{"compound": "OsRuAl4", "space_group": "C2/m", "system": "+2.4% shear strain between [010] and [100]", "method": "DFT-PBEsol", "lowest optical phonon at the zone centre (negative if imaginary) [cm⁻¹]": 130.9}
{"compound": "alumotantite (AlTaO4)", "system": "+1% biaxial strain in the (001) plane, other dimensions held", "method": "DFT-PBEsol", "mean distance to the nearest neighbour [Å]": 1.901, "shortest distance from Al to its first shell of neighbours [Å]": 1.888, "longest distance from Al to its first shell of neighbours [Å]": 1.941}